compound; symmetry; case; theory; remark; result
tungstenite (WS2); No. 194; interstitial aluminum atom; HSE06 + a hydrogenic model with r2SCAN's band mass; "a lower state may be missing; this method missed its lab check"; "ε(0/+) − Ev 1.51 eV; Ec − ε(0/+) 0.08 eV"
monoclinic HfO2; -; interstitial carbon atom, N↑ − N↓ equivalent to 0 μB at q = 0 and 1 μB at q = -1, higher-lying local minimum at q = 0; DD-r2SCAN; one charge is never the lowest (negative U); "ε(-/0) − Ev 4.13 eV; Ec − ε(-/0) 2.45 eV"